First-principles data

| Formula | Space group | Theory | Result |
|---|---|---|---|
| monoclinic KPaBr5 | C2/c | r2SCAN+rVV10 | shortest Pa–Br distance 2.74 Å; shortest K–Br distance 3.27 Å |
| orthorhombic K3Ga2As2 | Immm | r2SCAN+rVV10 | first-neighbor distance r(Ga–Ga) 2.40 Å; shortest Ga–As distance 2.44 Å; shortest K–As distance 3.44 Å; shortest K–Ga distance 3.52 Å |
| orthorhombic YMg14Hf | Amm2 | r²SCAN | first-neighbor distance r(Mg–Mg) 3.13 Å; shortest Mg–Hf distance 3.15 Å; shortest Y–Hf distance 3.21 Å |
| monoclinic MoF5 | C2/c | r2SCAN+U+rVV10 | shortest Mo–F distance 1.84 Å |
| tetragonal SmMnSbO | P4/nmm | r²SCAN | shortest Sm–O distance 2.33 Å; shortest Mn–Sb distance 2.71 Å |
| orthorhombic Y2Ag | Pnma | r²SCAN | shortest Y–Ag distance 2.90 Å |
| monoclinic Na3PaNb2N6 | C2/m | r²SCAN | shortest Nb–N distance 2.08 Å; shortest Pa–N distance 2.24 Å; shortest Na–N distance 2.44 Å |
| Cs2MnNp2S6 | C2/m | r2SCAN+rVV10 | shortest Mn–S distance 2.65 Å; shortest Np–S distance 2.70 Å; shortest Cs–S distance 3.46 Å |
| monoclinic Rb2Tl2RhO6 | C2/m | r²SCAN | shortest Rh–O distance 2.00 Å; shortest Tl–O distance 2.31 Å; shortest Rb–O distance 2.81 Å |
| orthorhombic BaTaN2 | Cmce | r²SCAN | shortest Ta–N distance 1.95 Å; shortest Ba–N distance 2.71 Å |
| Sc2Mn4Zn3C3 | C2/c | r²SCAN | shortest Mn–C distance 1.95 Å; shortest Sc–C distance 2.27 Å; first-neighbor distance r(Zn–Zn) 2.58 Å |
| orthorhombic BeInF3 | Pnma | r²SCAN | shortest Be–F distance 1.51 Å; shortest In–F distance 2.74 Å |
| YNi2Cu | R-3m | r²SCAN | shortest Ni–Cu distance 2.45 Å; shortest Y–Ni distance 2.83 Å; shortest Y–Cu distance 2.89 Å |
| triclinic Cm2SiO4(CO3) | P-1 | r²SCAN | shortest C–O distance 1.28 Å; shortest Si–O distance 1.62 Å; Cm–O nearest-neighbor distance 2.37 Å |
| monoclinic TiCoSi | P21/m | r²SCAN | shortest Co–Si distance 2.25 Å; shortest Ti–Si distance 2.56 Å |
| Fr2AgAsI6 | Fm-3m | r2SCAN+rVV10 | shortest As–I distance 2.87 Å; shortest Ag–I distance 2.96 Å; shortest Fr–I distance 4.13 Å |
| Na3Y2BiSe6 | C2/m | r2SCAN+rVV10 | shortest Y–Se distance 2.87 Å; shortest Bi–Se distance 2.93 Å; shortest Na–Se distance 2.97 Å |
| monoclinic La2YSb3 | C2/m | r2SCAN+rVV10 | shortest Y–Sb distance 3.14 Å; shortest La–Sb distance 3.21 Å |
| tetragonal Pd7ZnP2Te2 | I4/mmm | r²SCAN | shortest Pd–P distance 2.31 Å; shortest Pd–Te distance 2.73 Å; shortest Pd–Zn distance 2.77 Å |
| 4H-ZnSe | P63mc | r²SCAN | shortest Zn–Se distance 2.45 Å |
| orthorhombic Cr2Ni3Pt3 | Pmmm | r²SCAN | shortest Ni–Pt distance 2.59 Å; shortest Cr–Ni distance 2.60 Å; shortest Cr–Pt distance 2.61 Å |
| trigonal KMgCoH6 | P312 | r²SCAN | shortest Co–H distance 1.53 Å; shortest Mg–H distance 1.97 Å; shortest K–H distance 2.55 Å |
| NbV4Mn5 | P4/mmm | r²SCAN | shortest V–Mn distance 2.54 Å; shortest Nb–Mn distance 2.83 Å |
| monoclinic Ni2IrZn | Cm | r²SCAN | shortest Ni–Ir distance 2.52 Å; shortest Ni–Zn distance 2.53 Å |